According to r²SCAN, CsMnTe2 (I-4m2) has a V/N of 38.0 Å³ per atom.
According to r²SCAN, Y$_2$MnFe$_3$ (R$\bar{3}$m, No. 166) has a V/N of 17.3 Å³ per atom.
According to r2SCAN+U, lithium cobalt silicate (Cm, No. 8) has a V/N of 10.2 Å³ per atom.
According to r2SCAN+rVV10, KCdCl3 (Pnma) has a V/N of 25.1 Å³ per atom.